{"formula": "beta-Ga2O3", "sg": "C2/m", "case": "substitutional Zn on the Ga site adjacent to substitutional Sn on the Ga site (Zn_Ga–Sn_Ga), charge 0, on the Ga site with 6 O at 1.94 to 2.07 Å, atom: Sn with 6 O at 1.99 to 2.12 Å, part of the defect", "xc": "r²SCAN ΔSCF", "remark": "such values missed their lab check, which had only other elements", "Sn 3d XPS chemical shift vs. Sn on the Ga site (q = +1) [eV]": -0.49, "initial-state component of the Sn 3d XPS chemical shift, referenced to tin substituting for gallium in the +1 charge state [eV]": -0.50, "final-state contribution to the Sn 3d core-level shift relative to Sn on the Ga site in charge state +1 [eV]": 0.01}